DFT results

formula; space group; system; method; result
PtAg14Au; Amm2; Mössbauer signal from 197Au nuclei; r²SCAN; "Au quadrupole splitting -1.46 mm/s; EFG tensor eigenvalue Vzz for Au -13.8 ×10²¹ V/m²; EFG asymmetry parameter η at the Au site 0.01"
Sr4AgAu; P4/mmm; 197Au Mössbauer spectrum; r²SCAN; "Au quadrupole splitting 0.44 mm/s; EFG tensor eigenvalue Vzz for Au 4.12 ×10²¹ V/m²; EFG asymmetry parameter η at the Au site 0.00"
Y3Mg3PdCuAu; P-6; Mössbauer signal from 197Au nuclei; r²SCAN; "Au quadrupole splitting 2.23 mm/s; EFG tensor eigenvalue Vzz for Au 21.0 ×10²¹ V/m²; EFG asymmetry parameter η at the Au site 0.00"
Hf3Ir2Sn3; P-62m; Mössbauer signal from 193Ir nuclei; r²SCAN; "Ir quadrupole splitting 1.90 mm/s; EFG tensor eigenvalue Vzz for Ir 12.3 ×10²¹ V/m²; EFG asymmetry parameter η at the Ir site 0.00"